[rev-vdW-DF2] elementary step cyclo[C(CC)CCC(CH2)CHCH]* → cyclo[C(CC)CCC(CH)CHCH]* + H* on the Ru(10-15) surface (remark: this method missed its lab check): activation barrier from the adsorbed reactant = 0.81 eV